First-principles data

## bare GaN(10-10), ordered monolayer of the phosphonic acid C8H19O3P (R-PO(OH)2 → RPO3H* + H*, R = octyl, H* on a surface anion), 2.43 molecules per nm², 2 per cell
BEEF-vdW on rev-vdW-DF2 geometries results
remark: this kind of calculation missed its lab check; such changes were mostly too negative; protons moved, so the layer isn't quite the equation's product
change in work function on coating (the step in the vacuum level, with no band bending): 0.88 eV